Computed values

[r2SCAN] Ga7AlAs8 (F-43m), W on Al's site, an ordered alloy (remark: the spin is unsure): unpaired electron count at charge +1 = 2, unpaired electron count at charge -1 = 0.0, μ_W in the PAW sphere at defect charge state q = +1 = 1.56 μB
[r2SCAN+rVV10] BiSbTe3 (P2/m, monoclinic), antimony-site vanadium, ordered phase of the alloy: unpaired electron count at charge 0 = 2, unpaired electron count at charge -1 = 3, μ_V in the PAW sphere at defect charge state q = 0 = 2.25 μB, μ_V in the PAW sphere at defect charge state q = -1 = 2.55 μB
[r2SCAN] Ga3AlP4 (P-43m, cubic), phosphorus-site chlorine, ordered phase of the alloy: unpaired electron count at charge +2 = 0.0, unpaired electron count at charge +1 = 1, unpaired electron count at charge 0 = 0.0
[r2SCAN] GaAl3P4 (P-43m, cubic), aluminum-site antimony, ordered phase of the alloy: unpaired electron count at charge +2 = 0.0, unpaired electron count at charge +1 = 1, unpaired electron count at charge 0 = 0.0, μ_Sb in the PAW sphere at defect charge state q = +1 = 0.10 μB
[r2SCAN] zinc-blende AlP (F-43m), Au on Al's site (remark: the spin is unsure): unpaired electron count at charge +1 = 1, unpaired electron count at charge -1 = 1, unpaired electron count at charge -2 = 0.0, μ_Au in the PAW sphere at defect charge state q = -1 = 0.18 μB
[r2SCAN] InAlP2 (P-4m2), Ti on Al's site (remark: the spin is unsure): unpaired electron count at charge +1 = 0.0, unpaired electron count at charge 0 = 1, unpaired electron count at charge -1 = 2, μ_Ti in the PAW sphere at defect charge state q = 0 = 0.85 μB, μ_Ti in the PAW sphere at defect charge state q = -1 = 1.42 μB
[r2SCAN] Zn4SeS3 (P-43m, cubic), sulfur-site phosphorus, ordered phase of the alloy (remark: the spin is unsure): unpaired electron count at charge 0 = 1, unpaired electron count at charge -1 = 0.0
[r2SCAN] tetragonal BaTiO3 (P4mm, tetragonal), titanium-site copper (remark: the perfect host is probably unstable at 0 K; the spin is unsure): unpaired electron count at charge 0 = 1, μ_Cu in the PAW sphere at defect charge state q = 0 = 0.41 μB
[r2SCAN] rhombohedral YOF, fluorine-site arsenic: unpaired electron count at charge +6 = 0.0
[r2SCAN] GaAl7N8 (Cm, monoclinic), aluminum-site bismuth, atomically ordered alloy, substitution at the 4b Wyckoff site, 4 neighbouring N atoms, average site–N distance 1.89 Å: unpaired electron count at charge +2 = 0.0, unpaired electron count at charge +1 = 1, unpaired electron count at charge 0 = 0.0, unpaired electron count at charge -1 = 1, unpaired electron count at charge -2 = 0.0, μ_Bi in the PAW sphere at defect charge state q = +1 = 0.05 μB